Sc2RhGa (P4/mmm, No. 123)
functional: r2SCAN
L*: 75
CIELAB a* (+ red, − green): 1
CIELAB b* (+ yellow, − blue): 4
chroma C*: 4

KP (P212121, No. 19)
functional: r²SCAN with spin–orbit coupling
r²SCAN bandgap including SOC: 1.39 eV